| Crystal | System | Theory | Calculated band gap [eV] | experimental value |
|---|---|---|---|---|
| B19′ TiNi | uniaxial strain ε = +2% along [100] | HISS | 0.0 | unstrained TiNi (martensite, P21/m): band gap 0 eV (metallic, no gap) |